Computed values

Formula & Symmetry & Theory & Result \\
\hline
D022 tantalum trialuminide(101) surface & - & r2SCAN & surface energy 2.04 J/m² \\
Ti$_3$SiN$_2$ & P6$_3$/mmc & r2SCAN & volume 11.3 Å³ per atom \\